Calculations on As4GeTe7 in P-3m1, No. 164 with an optimally tuned hybrid (PBE-based) yield a tuned short-range Fock exchange fraction α of 18.7 % and a mean-square spread of the Wannier orbital chosen for optimal tuning of 7.13 Å².

With an optimally tuned hybrid (PBE-based), we obtain for SrSiF6 in R-3m a tuned short-range Fock exchange fraction α of 46.1 % and a mean-square spread of the Wannier orbital chosen for optimal tuning of 0.55 Å².